DFT results

- monoclinic HfO₂ [P2₁/c], Er substitutional on Hf (Er_{Hf}), direction-averaged, defect charge -1, carrier-phonon scattering not included: PBEsol (partly with r2SCAN force constants) + T-matrix and Boltzmann transport (remark: the same calculation in r2SCAN missed its lab check on dopants that give free carriers; the defect's scattering is probably a little low; the host's anharmonic force constants fit less well than usual) lattice thermal conductivity at 300 K (1e17 defects/cm³) 13.1 W/(m K), lattice thermal conductivity at 300 K (1e18 defects/cm³) 13.1 W/(m K), lattice thermal conductivity at 300 K (1e19 defects/cm³) 13.1 W/(m K), lattice thermal conductivity at 300 K (1e20 defects/cm³) 12.7 W/(m K), lattice thermal conductivity at 300 K (1e21 defects/cm³) 10.4 W/(m K)
- zinc-blende Ge₀.₅Si₀.₅, Fe substitutional on Si (Fe_{Si}), ordered cell, 1 × 10²⁰ defects per cm³, each with charge -2 and 4 unpaired electrons, no phonon scattering by free carriers: r2SCAN + T-matrix and Boltzmann transport (remark: this method missed its lab check on dopants that give free carriers; leaves out scattering by the defect's spin or reorientation; the real, disordered material conducts heat much less well) lattice thermal conductivity at 300 K (free paths limited by boundaries to 20 nm) 7.48 W/(m K), lattice thermal conductivity at 300 K (free paths limited by boundaries to 100 nm) 14.9 W/(m K), lattice thermal conductivity at 300 K (free paths limited by boundaries to 1000 nm) 26.6 W/(m K)
- zinc-blende GaSb [F4̄3m], H interstitial defect (Hᵢ), defect charge -1, carrier-phonon scattering not included: PBEsol (partly with r2SCAN force constants) + T-matrix and Boltzmann transport (remark: the same calculation in r2SCAN missed its lab check on dopants that give free carriers; the defect's scattering is probably a little low; from a small supercell, whose images affect the defect strongly; the host's gap nearly or wholly closes in this functional) lattice thermal conductivity at 300 K (1e17 defects/cm³) 29.9 W/(m K), lattice thermal conductivity at 300 K (1e18 defects/cm³) 29.3 W/(m K), lattice thermal conductivity at 300 K (1e19 defects/cm³) 25.4 W/(m K), lattice thermal conductivity at 300 K (1e20 defects/cm³) 14.9 W/(m K), lattice thermal conductivity at 300 K (1e21 defects/cm³) 6.27 W/(m K)
- alpha-Ga₂O₃, As substitutional on O (As_{O}), q = +5, As relaxed off-site to a vacancy–interstitial-like geometry, no electron–phonon scattering, defect density 1e20 cm⁻³: r2SCAN + T-matrix and Boltzmann transport (remark: this method missed its lab check on dopants that give free carriers; the defect's scattering is probably a little low; rough, as a distortion around the defect is nearly unstable) lattice thermal conductivity at 300 K (perpendicular to c) 8.37 W/(m K), lattice thermal conductivity at 300 K (along c) 9.93 W/(m K)
- 4H-SiC [P63mc], Ag on Si's site, 4H polytype, hexagonal (h) Si site, charge -1, 2 unpaired electrons, no free-carrier scattering, 1e20 defects/cm³, averaged over directions: PBEsol (partly with r2SCAN force constants) + T-matrix and Boltzmann transport (remark: the same calculation in r2SCAN missed its lab check on dopants that give free carriers; the defect's scattering is probably a little low; leaves out scattering by the defect's spin or reorientation; may not be converged in the phonon mesh; rough, as its electronic state depends on the k-points; the force constants are rough; sensitive to a small gap between the defect's levels) lattice thermal conductivity at 300 K (free paths limited by boundaries to 20 nm) 21.2 W/(m K), lattice thermal conductivity at 300 K (free paths limited by boundaries to 100 nm) 38.3 W/(m K), lattice thermal conductivity at 300 K (free paths limited by boundaries to 1000 nm) 56.0 W/(m K)
- ZnInGaO₄ [R3m], Fe substitutional on In (Fe_{In}), ordered approximant, 1e20 defects/cc, each with charge +1 and 4 unpaired e⁻, excl. free-carrier scattering, directional avg.: HSE06 (partly with r2SCAN force constants) + T-matrix and Boltzmann transport (remark: the same calculation in r2SCAN missed its lab check on dopants that give free carriers; leaves out scattering by the defect's spin or reorientation; the change in the bonds probably reaches beyond the atoms calculated; the real, disordered material conducts heat much less well) lattice thermal conductivity at 300 K (with only the defect's mass change) 23.6 W/(m K)
- wurtzite AlN [P6₃mc], Mg interstitial defect (Mgᵢ), uncharged defects, concentration 1×10^20 cm^-3: PBEsol (partly with r2SCAN force constants) + T-matrix and Boltzmann transport (remark: the same calculation in r2SCAN missed its lab check) lattice thermal conductivity at 300 K (perpendicular to c) 108 W/(m K), lattice thermal conductivity at 300 K (along c) 93.1 W/(m K)
- wurtzite ZnO, Rh substitutional on Zn (Rh_{Zn}), charge state 0, 3 unpaired spins, defect concentration 1e20 cm⁻³, isotropic average: HSE06 (partly with r2SCAN force constants) + T-matrix and Boltzmann transport (remark: the same calculation in r2SCAN missed its lab check; leaves out scattering by the defect's spin or reorientation) lattice thermal conductivity at 300 K (free paths limited by boundaries to 20 nm) 9.55 W/(m K), lattice thermal conductivity at 300 K (free paths limited by boundaries to 100 nm) 17.0 W/(m K), lattice thermal conductivity at 300 K (free paths limited by boundaries to 1000 nm) 26.2 W/(m K)
- wurtzite GaN, Nb substitutional on Ga (Nb_{Ga}), q = +1, spin 1/2, defects at 1×10²⁶ m⁻³, phonon-electron scattering omitted, mean over crystal directions: PBEsol (partly with r2SCAN force constants) + T-matrix and Boltzmann transport (remark: the same calculation in r2SCAN missed its lab check on dopants that give free carriers; leaves out scattering by the defect's spin or reorientation; from a small supercell, whose images affect the defect strongly; sensitive to a small gap between the defect's levels) lattice thermal conductivity at 300 K (with only the defect's mass change) 195 W/(m K)
- cubic BAs [F-43m], interstitial W, neutral, 1e20 defects/cm³: PBEsol (partly with r2SCAN force constants) + T-matrix and Boltzmann transport (remark: the same calculation in r2SCAN missed its lab check; from a small supercell, whose images affect the defect strongly; the force constants are rough) lattice thermal conductivity at 300 K (free paths limited by boundaries to 20 nm) 12.7 W/(m K), lattice thermal conductivity at 300 K (free paths limited by boundaries to 100 nm) 23.5 W/(m K), lattice thermal conductivity at 300 K (free paths limited by boundaries to 1000 nm) 35.5 W/(m K)
- bixbyite In2O3 [Ia-3], Ru on In's site, S6-symmetric In site, charge +2, 3 unpaired electrons, no free-carrier scattering: HSE06 (partly with r2SCAN force constants) + T-matrix and Boltzmann transport (remark: the same calculation in r2SCAN missed its lab check on dopants that give free carriers; the defect's scattering is probably a little low; leaves out scattering by the defect's spin or reorientation; the change in the bonds probably reaches beyond the atoms calculated) lattice thermal conductivity at 300 K (1e17 defects/cm³) 12.8 W/(m K), lattice thermal conductivity at 300 K (1e18 defects/cm³) 12.7 W/(m K), lattice thermal conductivity at 300 K (1e19 defects/cm³) 12.6 W/(m K), lattice thermal conductivity at 300 K (1e20 defects/cm³) 11.8 W/(m K), lattice thermal conductivity at 300 K (1e21 defects/cm³) 8.55 W/(m K)
- zinc-blende InP, C interstitial defect (Cᵢ), defect charge +2, carrier-phonon scattering not included: PBEsol (partly with r2SCAN force constants) + T-matrix and Boltzmann transport (remark: the same calculation in r2SCAN missed its lab check on dopants that give free carriers; the defect's scattering is probably a little low; rough, as it's largely extrapolated to long waves; from a small supercell, whose images affect the defect strongly) lattice thermal conductivity at 300 K (1e21 defects/cm³) 4.34 W/(m K)
- zinc-blende ZnTe, vacancy on the Zn sublattice, -2 charge state, 1 × 10²⁰ defects per cm³, excluding phonon scattering by free carriers: PBEsol (partly with r2SCAN force constants) + T-matrix and Boltzmann transport (remark: the same calculation in r2SCAN missed its lab check on dopants that give free carriers; the defect's scattering is probably a little low; a lower structure may have been missed; this charge state may not be the stable one) lattice thermal conductivity at 300 K (free paths limited by boundaries to 20 nm) 2.19 W/(m K), lattice thermal conductivity at 300 K (free paths limited by boundaries to 100 nm) 3.98 W/(m K), lattice thermal conductivity at 300 K (free paths limited by boundaries to 1000 nm) 7.23 W/(m K)
- zinc-blende ZnSe [F-43m], Ge on Zn's site, charge +2, no free-carrier scattering, 1e20 defects/cm³: PBEsol (partly with r2SCAN force constants) + T-matrix and Boltzmann transport (remark: the same calculation in r2SCAN missed its lab check on dopants that give free carriers; the defect's scattering is probably a little low; the change in the bonds probably reaches beyond the atoms calculated) lattice thermal conductivity at 300 K (free paths limited by boundaries to 20 nm) 3.25 W/(m K), lattice thermal conductivity at 300 K (free paths limited by boundaries to 100 nm) 6.36 W/(m K), lattice thermal conductivity at 300 K (free paths limited by boundaries to 1000 nm) 11.4 W/(m K)
- wurtzite InN, vanadium substitutional on In, direction-averaged, q = +2, n_def = 1e20 cm⁻³, carrier-phonon scattering not included: HSE06 (partly with r2SCAN force constants) + T-matrix and Boltzmann transport (remark: the same calculation in r2SCAN missed its lab check on dopants that give free carriers; the change in the bonds probably reaches beyond the atoms calculated; from a small supercell, whose images affect the defect strongly) lattice thermal conductivity at 300 K (with only the defect's mass change) 86.3 W/(m K)
- diamond-cubic Ge [Fd-3m], Sr on Ge's site, charge -2, Sr relaxed off the site, like an interstitial beside a vacancy, no free-carrier scattering, 1e20 defects/cm³: r2SCAN + T-matrix and Boltzmann transport (remark: this method missed its lab check on dopants that give free carriers; rough, as an atom is too loosely held to be harmonic) lattice thermal conductivity at 300 K (free paths limited by boundaries to 20 nm) 5.36 W/(m K), lattice thermal conductivity at 300 K (free paths limited by boundaries to 100 nm) 8.65 W/(m K), lattice thermal conductivity at 300 K (free paths limited by boundaries to 1000 nm) 12.0 W/(m K)
- AlSb [F4̄3m], H interstitial defect (Hᵢ), defect charge +1, carrier-phonon scattering not included: r2SCAN + T-matrix and Boltzmann transport (remark: this method missed its lab check on dopants that give free carriers; the defect's scattering is probably a little low; rough, as an atom is too loosely held to be harmonic) lattice thermal conductivity at 300 K (1e17 defects/cm³) 62.8 W/(m K), lattice thermal conductivity at 300 K (1e18 defects/cm³) 62.2 W/(m K), lattice thermal conductivity at 300 K (1e19 defects/cm³) 57.7 W/(m K), lattice thermal conductivity at 300 K (1e20 defects/cm³) 38.3 W/(m K), lattice thermal conductivity at 300 K (1e21 defects/cm³) 16.1 W/(m K)
- C [Fd-3m], Se on C's site, charge +1, 1 unpaired electron, no free-carrier scattering: PBEsol (partly with r2SCAN force constants) + T-matrix and Boltzmann transport (remark: the same calculation in r2SCAN missed its lab check on dopants that give free carriers; leaves out scattering by the defect's spin or reorientation; from a small supercell, whose images affect the defect strongly) lattice thermal conductivity at 300 K (1e17 defects/cm³) 2270 W/(m K), lattice thermal conductivity at 300 K (1e18 defects/cm³) 2030 W/(m K), lattice thermal conductivity at 300 K (1e19 defects/cm³) 1180 W/(m K), lattice thermal conductivity at 300 K (1e20 defects/cm³) 333 W/(m K)
- rutile SnO2 [P42/mnm], Se on O's site, neutral, Se relaxed off the site, 1e20 defects/cm³, averaged over directions: r2SCAN + T-matrix and Boltzmann transport (remark: this method missed its lab check) lattice thermal conductivity at 300 K (free paths limited by boundaries to 20 nm) 9.67 W/(m K), lattice thermal conductivity at 300 K (free paths limited by boundaries to 100 nm) 16.4 W/(m K), lattice thermal conductivity at 300 K (free paths limited by boundaries to 1000 nm) 24.7 W/(m K)
- β-Si₃N₄ [P6₃/m], vanadium substitutional on Si, +1 charge state, 1 × 10²⁰ defects per cm³, excluding phonon scattering by free carriers: PBEsol (partly with r2SCAN force constants) + T-matrix and Boltzmann transport (remark: the same calculation in r2SCAN missed its lab check on dopants that give free carriers; the defect's scattering is probably a little low; this method makes the pure crystal's conductivity far too high) lattice thermal conductivity at 300 K (perpendicular to c) 74.8 W/(m K), lattice thermal conductivity at 300 K (along c) 148 W/(m K)
- MgO [Fm3̄m], Hf substitutional on Mg (Hf_{Mg}), net charge +1, 1 unpaired e⁻, 1E20 defects/cc, free-carrier scattering omitted: r2SCAN + T-matrix and Boltzmann transport (remark: this method missed its lab check on dopants that give free carriers; the defect's scattering is probably a little low; leaves out scattering by the defect's spin or reorientation) lattice thermal conductivity at 300 K (free paths limited by boundaries to 20 nm) 15.3 W/(m K), lattice thermal conductivity at 300 K (free paths limited by boundaries to 100 nm) 21.9 W/(m K), lattice thermal conductivity at 300 K (free paths limited by boundaries to 1000 nm) 27.2 W/(m K)
- zinc-blende GaAs [F-43m], interstitial Au, charge +1, no free-carrier scattering: r2SCAN + T-matrix and Boltzmann transport (remark: this method missed its lab check on dopants that give free carriers; the defect's scattering is probably a little low) lattice thermal conductivity at 300 K (1e17 defects/cm³) 42.3 W/(m K), lattice thermal conductivity at 300 K (1e18 defects/cm³) 40.6 W/(m K), lattice thermal conductivity at 300 K (1e19 defects/cm³) 33.0 W/(m K), lattice thermal conductivity at 300 K (1e20 defects/cm³) 17.0 W/(m K), lattice thermal conductivity at 300 K (1e21 defects/cm³) 5.73 W/(m K)
- zinc-blende AlAs [F-43m], Ge on As's site, charge +1, 2 unpaired electrons, no free-carrier scattering, 1e20 defects/cm³: r2SCAN + T-matrix and Boltzmann transport (remark: this method missed its lab check on dopants that give free carriers; the defect's scattering is probably a little low; leaves out scattering by the defect's spin or reorientation; rough, as its electronic state depends on the k-points; sensitive to a small gap between the defect's levels) lattice thermal conductivity at 300 K (free paths limited by boundaries to 20 nm) 6.59 W/(m K), lattice thermal conductivity at 300 K (free paths limited by boundaries to 100 nm) 13.1 W/(m K), lattice thermal conductivity at 300 K (free paths limited by boundaries to 1000 nm) 22.7 W/(m K)
- diamond cubic Si [Fd-3m], Te on Si's site, neutral: r2SCAN + T-matrix and Boltzmann transport (remark: this method missed its lab check; rough, as it's largely extrapolated to long waves; rough, as its electronic state depends on the k-points; sensitive to a small gap between the defect's levels) lattice thermal conductivity at 300 K (1e21 defects/cm³) 18.0 W/(m K)